Computed values

With HSE, we obtain for Cd$_{Te}$[0] (next to 2 Cd and 4 Mg) in MgCdTe$_2$ (No. 12) (48-site supercell) a density of states within about 0.4 eV of the Fermi level of 0.095 states/eV per atom.
With LDA, we obtain for TaTi$_3$Si$_2$Ge$_2$ (No. 25) a density of states within about 0.4 eV of the Fermi level of 0.595 states/eV per atom.
Calculations on H$_{i}$[0] in RuAgO$_3$ (No. 47) (30-site supercell) with HSE yield a density of states within about 0.4 eV of the Fermi level of 0.235 states/eV per atom.
Calculations on a neutral Au vacancy (next to 1 In and 8 Mg) in Mg3Au2In (Pmc21) (24-atom cell) with r²SCAN (remark: doubtful) yield a density of states within about 0.4 eV of the Fermi level of 0.292 states/eV per atom.